According to r²SCAN, ordered KCl<sub>0.5</sub>I<sub>0.5</sub> (P4/mmm) (in the unit cell of Tl<sub>2</sub>ClI) has a lowest optical phonon at the zone centre (negative if imaginary) of 37.98 cm⁻¹, a mean electronic relative permittivity of 2.452, a long-wavelength refractive index (mean over directions) of 1.566 and a birefringence (extraordinary less ordinary index) of -0.010.
According to PBEsol, GeSi3 (C2) (-4.5% biaxial strain in the (001) plane, other dimensions held) has a lowest optical phonon at the zone centre (negative if imaginary) of 64.11 cm⁻¹.
At the WC level, CaPbF<sub>4</sub> (R-3m) shows a lowest optical phonon at the zone centre (negative if imaginary) of 87.90 cm⁻¹.
According to rVV10, SnCdSeTe (R3m) (on the lattice of SnGeSeTe) has a lowest optical phonon at the zone centre (negative if imaginary) of 48.11 cm⁻¹.